DFT results

amorphous InGaZnO4 of low density (5.53 g/cm³), O atom (bonded to 2 Ga and 1 Zn at 1.81 to 2.01 Å), defect-free, quenched sample 6
functional: HSE06 on r²SCAN geometries
remark: such values missed their lab check; a learned potential made the glass
¹⁷O quadrupole coupling C_Q (eQV_zz/h): 4.98 MHz